With r2SCAN+U, we obtain for Sr2TaVO6 (C2, no. 5) a volume per atom of 13 A^3/atom.

Calculations on SrZnCl4 (I41/a, no. 88) with GGA-PBE yield a volume per atom of 26 A^3/atom.

With GGA-PBE, we obtain for KWO3 (Pm-3m, no. 221) a volume per atom of 12 A^3/atom.

Calculations on Cu2HgS2 (C2, no. 5) (spin-restricted) with r²SCAN yield a volume per atom of 20 A^3/atom.